Task: estimate the MACE-MPA-0 (machine-learned potential) result for Ni₃CoFe₂Re₄ (P4mm).
Answer: energy of formation 0.2 eV/atom

Task: estimate the PBEsol result for Cu₇S₅SeTe (R3m).
Answer: energy of formation -0.2 eV/atom

Task: estimate the PBEsol result for CaGe2 (P42/mnm).
Answer: energy of formation 0.1 eV/atom

Task: estimate the r2SCAN result for Co₃Y₃Ge (Cmcm).
Answer: energy of formation -0.3 eV/atom